First-principles data

| compound | space group | case | theory | remark | energy relative to the R3 order with 70% unlike pairs [meV/atom] |
|---|---|---|---|---|---|
| Li2TaNbO6 | R3 | R3 order with 40% unlike pairs | r²SCAN+rVV10 | doubtful: it includes the strain energy of another functional's geometry | 121.6 |
| BiNbLi2O6 | R3 | ordered R3 structure with 50% unlike-atom pairs | PET-OMAD-S (machine-learned potential) | - | 81.47 |